| crystal | space group | case | method | result |
|---|---|---|---|---|
| cubic TiBaO3 | - | -2% (111) biaxial strain | rigid-ion Morse (force field) | strain-induced change in total energy 12.79 meV/atom; mean in-plane stress (negative in compression) -8.295 GPa |
| ordered Hf0.25Ti0.75N | P4/mmm | +1.5% (100) biaxial strain | GFN1-xTB (tight binding) | strain-induced change in total energy 6.056 meV/atom; mean in-plane stress (negative in compression) 5.836 GPa |
| wurtzite GaP | P63mc | +1.5% biaxial strain in the (11-20) plane | GFN1-xTB (tight binding) | strain-induced change in total energy 4.444 meV/atom; mean in-plane stress (negative in compression) 2.076 GPa |
| MoHfN2 | P-6m2 | under biaxial strain of -4.5% in the (0001) plane, other dimensions fixed | PET-OMAD-S (machine-learned potential) | strain-induced change in total energy 106.9 meV/atom; mean in-plane stress (negative in compression) -35.21 GPa |
| Cr2MnO4 | F-43m | under biaxial strain of +2% in the (001) plane, other dimensions fixed | rigid-ion Morse (force field) | strain-induced change in total energy 9.458 meV/atom; mean in-plane stress (negative in compression) 6.602 GPa |
| Ni2H | R-3m | +0.5% uniaxial strain parallel to [0001] | PET-OMat-S (machine-learned potential) | strain-induced change in total energy 0.121 meV/atom; longitudinal stress in uniaxial tension (+) or compression (−) 1.040 GPa |
| ordered SnS0.75Se0.25 | Imm2 | -1% uniaxial strain parallel to [100] | LDA | strain-induced change in total energy 0.557 meV/atom; longitudinal stress in uniaxial tension (+) or compression (−) -0.770 GPa |
| wurtzite MgTe | P63mc | +1.2% (0001) biaxial strain | PET-MAD-S 1.6 (machine-learned potential) | strain-induced change in total energy 1.891 meV/atom; mean in-plane stress (negative in compression) 0.734 GPa |